HSE06 on r²SCAN geometries run on amorphous InGaZnO_x (In/Ga/Zn molar ratio 2/1/1), In atom (neighbours O at 2.05, 2.07, 2.10, 2.10 and 2.34 Å; nearest metal Ga at 3.12 Å; 5.44 Å from the defect) at an O vacancy (charge +1; the missing O was bonded to 3 In and 1 Zn; nearest metals Zn at 1.9 Å, In at 2.0 Å, In at 2.4 Å, In at 2.7 Å and Zn at 3.5 Å) (remark: a learned potential made the glass; this form is never the stable one in HSE06) finished: Ns↑ − Ns↓ in the atom's PAW sphere = 0.002 electrons, spin-up minus spin-down p occupancy of the atom's PAW sphere = 0.001 electrons, nd↑ − nd↓ in the atom's PAW sphere = 0.000 electrons
transition-state theory on r²SCAN+rVV10 run on Si(100)-(2×1) surface with one NH2 and one H per dimer and all NH2 groups aligned on one side of the row, reaction C4H9S* → C4H8 + SH* at a full inhibitor layer of butanethiol (bound by BuSH + NH2* → C4H9S* + NH3; 3.4 per nm²), 1.18 nm² surface unit cell (remark: this method missed its lab check on layers' densities and losses) finished: forward activation energy from the Arrhenius equation at 250 °C = 2.46 eV, log10(A/s⁻¹) for the forward reaction at 250 °C = 14.8, log10 of the forward rate constant in s⁻¹ at 250 °C = -8.9, base-10 logarithm of the reverse rate coefficient in s⁻¹ at 250 °C = -4.4, −kB d ln k_des/d(1/T) of the gaseous product at 250 °C = 0.33 eV, log10 of the pre-exponential of the product desorption step in s⁻¹ at 250 °C = 15.6
r²SCAN+rVV10 on r²SCAN geometries run on single interstitial Mg atom in a-SiBCN:H with 8% H, midgap Fermi level (remark: not checked against measurements; the glass is a bond-switching model; no lower charge was tried; the guest binds to a flaw of the glass in some cells) finished: energetically favored charge state = 0.00 e
r²SCAN on r²SCAN+rVV10 geometries run on hydroxylated α-Al2O3(0001) surface with 15.3 bridging OH groups per nm², surface O atom (bonded to H and Al, and to Sn of the adsorbate; donating 2 H bonds to O; 0.3 Å above the adsorbate-free surface's top heavy atom) beside intact adsorbed SnCl4, 0.73 nm⁻² coverage (remark: a bond of the surface opens) finished: initial-state Bader charge of O (no core hole) = -1.40 e, Bader atomic charge q(O) in the core-hole final state, hole charge counted = -0.89 e